ScHfSn (space group P4/nmm) by r2SCAN → mean interband contribution to Im ε between 800 and 2500 nm 23.9, average C_abs/V of a small sphere in water (λ = 700–1350 nm) 5.2 μm² per μm³, average C_abs/V of a small sphere in water (λ = 400–700 nm) 17.4 μm² per μm³
monoclinic CGa3N3Si (space group Pm, #6) by r2SCAN → ρ_calc 5.41 g/cc, energy relative to competing phases 186 meV atom⁻¹, cohesive energy (E_coh) 4.86 eV atom⁻¹
tetragonal C5Hf4Zr (space group I4/m, #87) by r2SCAN → modulus of elasticity in shear 189 GPa, elastic modulus (E) 450 GPa
γ′-Co3Ta by r2SCAN → modulus of elasticity in shear 91 GPa, elastic modulus (E) 244 GPa
hexagonal B3Os7 (space group P63mc, #186) by r2SCAN → average volume per atom 12 Å^3/atom
rhombohedral NZr3 (space group R-3c, #167) by phonons alone in r2SCAN, at 300 K → electronic mean free path ℓ at room temperature from r²SCAN, with any spin–orbit coupling correction included 2.6 nm, resistivity due to electron-phonon scattering at room temperature 65.48 μΩ-cm
orthorhombic BaCe2O6Sr (space group Pmc21, #26) by r2SCAN → average volume per atom 17 Å^3/atom
rhombohedral CoGaLa2O6 (space group R-3, #148), (11-20) facet, no spin by r2SCAN+U → surface energy σ 1.4 J/m²
orthorhombic CuInSSe (space group I212121, #24), temperature: 300 by HSE06 → phonon thermal conductivity in the direction of highest conductivity at room temperature from HSE06 Boltzmann transport calculations 5.91 W/m-K, isotopically pure mean κ_L at room temperature (HSE06, BTE) 5.77 W/m-K, 4-phonon scattering normalised by total scattering for heat-transporting modes at room temperature (phonon Boltzmann equation, HSE06 hybrid DFT) 16.6 %, phonon mean free path at 50% cumulative lattice thermal conductivity at room temperature (BTE, HSE06) 211.0 nm, κ_L along a at room temperature (HSE06, BTE) 5.91 W/m-K, lattice thermal conductivity along the b axis at room temperature from the Boltzmann transport equation with HSE06 5.58 W/m-K
orthorhombic O20Sn7Ti3 (space group Cmmm, #65) by HSE06 → average volume per atom 12 Å^3/atom
Hg2Cd2ZnSe5 (space group I-4m2), (100) surface by r2SCAN+rVV10 → surface energy σ 0.4 J/m²
orthorhombic Ba2GeO4 (dibarium germanate) (space group Pnma, #62) by r2SCAN0 → average volume per atom 17 Å^3/atom
rhombohedral BRbS2 (space group R-3c, #167) by r2SCAN → modulus of elasticity in shear 6 GPa, elastic modulus (E) 15 GPa
tetragonal LaPdSc (space group P4/nmm, #129) by r2SCAN, with independent particles → extinction coefficient k of the film at 193 nm 2.01, film refractive index at 193 nm 0.91, thickness giving an optical density (OD) of 3 at a wavelength of 193 nm 57 nm
triclinic CaFeO14P4V (space group P1, #1) by r2SCAN+U (remark: the magnetic order is undecided) → net magnetization 0.1 μB per atom
ZnSe (zinc(II) selenide) by MPB, on r2SCAN with the gap of HSE06 → shortest anomalous-dispersion wavelength λ_min of a waveguide 797 nm